Ni at the Σ17 (410)[001] symmetric tilt grain boundary in fcc Cu, one solute atom per 0.79 nm² / r2SCAN meta-GGA (remark: not checked against measurements) / E$_{seg}$^FS (substitutional site in bulk Cu → most stable site on either fracture surface, negative = bound): 0.00 eV